Sn2GeSi5 (space group Amm2)
functional: rSCAN
computed maximum bandgap in the neighbourhood of the Fermi energy: 0.281 eV
computed energy of the lowest unoccupied state relative to the highest occupied state: 0.281 eV

Zr2CN(010) surface (space group C2/m, No. 12), 8.2 Å film
functional: PET-OMat-S (machine-learned potential)
γ_surf: 2.7 J m⁻²

Pb4MgSe3Te2 (space group Cm, No. 8)
functional: DFT-PBE
formation enthalpy: -0.6 eV/atom

beta-triniobium octabromide, two-dimensional (2D) nanosheet, 2 layers
functional: DFT-HSE06
CBM depth below vacuum: 4.3 eV

PtZrS2Se2 (space group P3m1, No. 156), sulfur-site chlorine (next to 3 Zr), 1 in 8
functional: DFT (LDA)
remark: doubtful: it includes the strain energy of another functional's geometry
substitution energy: -0.4 eV

VTaZrHfTe8 (space group P2/m, No. 10)
functional: DFT (LDA)
mean density of states in a window of roughly ±0.4 eV centred on EF: 0.576 states/eV per atom
maximum local spin moment: 0.000 μB
spin polarisation near the Fermi level: 18.79 %

ordered Cd0.75Hg0.25Se (space group P-43m, No. 215)
functional: DFT-PBEsol
remark: doubtful: it includes the strain energy of another functional's geometry
formation enthalpy: -0.5 eV/atom

WTaCN (space group Pmm2, No. 25), neutral vacancy on the tantalum sublattice, 32-atom cell, from the pure elements
functional: SevenNet-l3i5 (machine-learned potential)
defect formation energy: 2.4 eV